1. Cu₂Al₃(112̄0) slab (P3̄m1), 8.2 Å film: MS-B86bl electron work function 4.4 eV
2. Li₂Cu₂TiS₄ (I4̄2m): DFT (PBEsol) Debye temperature from elastic wave velocities 306.2 K
3. TiPtAl₅ (P4/mmm): DFT (PBEsol) density of states within about 0.4 eV of the Fermi energy 0.496 states/eV per atom
4. NaLi₂Sb(110) slab (Fm3̄m), 21.5 Å film: DFT (PBEsol) calculated E_g 0.8 eV
5. In₄SnTe₅ (I4/mmm): r²SCAN+SOC (remark: doubtful: it includes the strain energy of another functional's geometry) ΔE_f -0.3 eV/atom
6. AgCuZn₂(100) slab (I4̄m2), 3.7 Å film: SCAN+rVV10 (remark: doubtful: it includes the strain energy of another functional's geometry) surface energy σ 1.4 J/m²
7. CaGa₂Al (Pnma): HISS density of states within about 0.4 eV of the Fermi energy 0.212 states/eV per atom
8. Hf₄CN (Cmmm): HSE06 hybrid DFT calculated E_g 0.0 eV
9. Ni₆AgBi (P4/mmm): DFT (PBEsol) bulk modulus B 176 GPa
10. Mo3Al8 (C2/m), Sn substituting for Al (site 2 of 4), 1 in 24: DFT (PBEsol) density of states within about 0.4 eV of the Fermi energy 0.232 states/eV per atom
11. Y₂MnGa₃ (P6₃/mmc): r²SCAN+rVV10 net magnetic moment μ 0.6 μB per atom
12. ordered Ba₀.₅Sr₀.₅CuSi(112̄0) slab (P3̄m1), 4.1 Å film: DFT (PBEsol) calculated E_g 0.0 eV
13. Ag₂SnTe₃(100) slab (Cmc2₁), 13.5 Å film: DFT (PBEsol) E_vac − E_CBM 4.3 eV
14. Sr3Al3Ge2NbO14 (P321): DD-PBE0 median of the optical transition energies 13.10 eV
15. Nb₄AuAlC₂ (P6̄m2): HSE06 hybrid DFT density of states within about 0.2 eV of the Fermi energy 0.312 states/eV per atom
16. Pd2PtZn2O8 (C2/m): DFT (PBEsol) (remark: doubtful) reciprocal of the direction-averaged inverse hole effective mass 2.950 m₀
17. Rb₂CdNiF₆ (Fm3̄m), neutral Cu at an interstitial site, 30-atom cell: PBEsol+DMFT (remark: not the ground state) largest persistent d-electron local moment in the paramagnet 1.931 μB, largest equal-time local magnetic moment of any d shell 1.949 μB
18. MoSSe (R3m), 2D slab, 1 layer: rVV10 cleavage energy 0.5 J/m²
19. YScTe(100) slab (P4/nmm), 12.6 Å film: r²SCAN+SOC density of states within about 0.2 eV of the Fermi energy 0.850 states/eV per atom
20. CeH2P2O6, La substituting for Ce in a sheet, 1 in 4: r2SCAN meta-GGA electron work function 7.2 eV
21. ordered GaTe₀.₂₅Se₀.₂₅S₀.₅ (Cm): r²SCAN+D3(BJ) ΔE_f -0.6 eV/atom
22. PtAs(101̄0) slab (P6₃/mmc), 10.1 Å film: EV93 calculated E_g 0.0 eV
23. ZnHg3Te4 (Pmn21): PET-MAD-S 1.6 (machine-learned potential) ΔE_f -0.3 eV/atom
24. gamma-GaSe, Zn-for-Se substitution (site 2 of 2), 1 in 14: r²SCAN+D3(BJ) substitution energy 3.7 eV